According to DFT-HSE06, ordered Mg₀.₅Hg₀.₅O (R-3m) has a calculated direct gap E_g^dir of 3.76 eV, a D_calc of 7.94 g/cm³ and an energy above the convex hull of competing phases of 16 meV/atom. According to DFT-r2SCAN, CeNH (P4/nmm) has an average volume per atom of 14.3 Å³ per atom. At the r2SCAN+rVV10 level, MnNH (P4/nmm) shows a formation enthalpy of -0.43 eV per atom. At the PBE0 level, Na(ClO₄)He₄ (F-43m) shows a calculated direct gap E_g^dir of 9.29 eV, a D_calc of 1.45 g/cm³ and an energy above the convex hull of competing phases of 81 meV/atom.